{"compound": "Mo7Se20", "space_group": "P3", "method": "r2SCAN+rVV10", "formation enthalpy [eV atom⁻¹]": -0.54}